Calculated properties

Task: estimate the r2SCAN result for Hf4GaN2 (Cmcm, orthorhombic).
Answer: theoretical density 12.89 g/cc, ΔE vs. competing phases 51 meV atom⁻¹, E_coh 6.71 eV/atom and total DOS at the Fermi energy 0.31 per eV per atom